Calculations on monoclinic Ba3Sr2SnS6 (C2) with HSE06 yield a density of 4.151 g/cm³, a mean distance to the nearest neighbour of 2.980 Å, a lattice constant a of 7.619 Å, a lattice constant b of 13.20 Å, a lattice constant c of 7.565 Å and a β of the conventional cell of 109.1 °. With PET-MAD-S 1.6 (machine-learned potential), we obtain for monoclinic InHfZr4N4 (Cm) a volume of 14.9 Å³/atom. With LDA, we obtain for a neutral Te-on-Sc antisite defect (Te(Sc)) (site 2 of 3) in triclinic Sc5SbTe5 (P-1) (relative to the pure elements, supercell of 33 atoms) (remark: doubtful: it includes the strain energy of another functional's geometry) a formation energy of 3.13 eV. Calculations on the (010) orthorhombic VMo3 surface (Immm) (4.4 Å thick film) with r2SCAN yield a work function of 4.47 eV. With r2SCAN, we obtain for tetragonal Zn2PBr (I-42d) a bulk modulus of 48 GPa. Calculations on monoclinic NaRuPb2O6 (P2_1/c) with PBEsol (remark: doubtful) yield a volume of 13.0 Å³/atom. With HISS, we obtain for La3Zn8In3 (C2/m) a density of states within about 0.4 eV of the Fermi level of 0.389 states/eV per atom. With r²SCAN+D3(BJ), we obtain for monoclinic ordered Bi4Se2.5S0.5 (C2/m) (remark: doubtful: it includes the strain energy of another functional's geometry) an energy of mixing from Bi4Se3 and Bi4S3 in the R-3m structure of -1.307 meV/atom. With LDA, we obtain for a substitutional Cd atom (Cd(Si)) in cubic Si (Ia-3) (substituted fraction x = 1/64) (remark: doubtful: it includes the strain energy of another functional's geometry) a substitution energy of 1.06 eV. Calculations on D024 ZrPt3 (P63/mmc) with r2SCAN yield a density of states within about 0.4 eV of the Fermi level of 0.192 states/eV per atom. Calculations on a substitutional Ag impurity at the Mg site (Ag(Mg)) (site 1 of 2) in orthorhombic Mg3MoN4 (Pmn2_1) (substituted fraction x = 1/12) with HSE06 (remark: doubtful: it includes the strain energy of another functional's geometry) yield a substitution energy of 5.03 eV. With r2SCAN, we obtain for a substitutional Hf impurity at the Sc site (Hf(Sc)) (site 2 of 4) in tetragonal Sc9ZrIn2 (P4/mmm) (5.56% Hf doping) a lattice constant a of 4.519 Å, a lattice constant c of 13.78 Å, a mean distance from the doped site to its 12 nearest neighbours of 3.169 Å and a change in volume per atom of -0.512 %.